Calculated properties

formula & system & theory & remark & Bader charge of the attacked Y [e] & Bader charge of the leaving O [e] & Bader charge of the molecule's Br [e] & Bader charge of the transferred H [e] \\
\hline
non-crystalline Y$_2$O$_3$ & reaction Y-O + HBr → Y-Br + H-O of one molecule with one Y-O bond, at one 2.28 Å bond picked for a low transition state and for a low product, with the attacked Y bonded to 5 O, and the leaving O to 4 Y at angles of 92°, 92° and 132° to the bond, in the product & r2SCAN+rVV10 & a learned potential made the glass; other bonds change too; the molecule falls apart with no barrier; the attacked bond doesn't fully break & 2.17 & -1.43 & -0.79 & 0.61 \\